Computed values

HfO2 (Pca21), Ta_Hf–Sr_Hf complex, charge -2, spin 1/2, about C1 symmetry, nucleus: Hf with 7 O at 2.04 to 2.24 Å, 3.44 Å from the atom with the most spin | PBEsol on HSE06 geometries (remark: the electron may be partly the host's own) | Voronoi spin population of the atom 0.014 electrons
4H-SiC, pair made of vanadium on the Si site and F on the C site, 4H polytype, charge +1, spin 3/2, on the hexagonal site of C and the quasi-cubic site of Si, about C1 symmetry, nucleus: Si with 3 C at 1.85 to 1.87 Å, 3.16 Å from the atom with the most spin | PBEsol on HSE06 geometries (remark: this charge is never the stable one; a state with opposed spins is lower; the ground state is unsure) | Voronoi spin population of the atom 0.364 electrons
diamond cubic Si (Fd-3m), Zn on Si's site next to interstitial Cr, charge 0, spin 2, about Cs symmetry, nucleus: Si with 3 Si at 2.34 to 2.38 Å, 1 Zn at 2.43 Å and 1 Cr at 2.70 Å, 2.7 Å from the atom with the most spin | r2SCAN on HSE06 geometries | Voronoi spin population of the atom 0.066 electrons
HfSiO4 (I41/amd), Ti_Hf center, charge -1, spin 1/2, about D2d symmetry, nucleus: Ti with 8 O at 2.12 to 2.27 Å, part of the defect and with the most spin | r2SCAN on HSE06 geometries | Voronoi spin population of the atom 0.921 electrons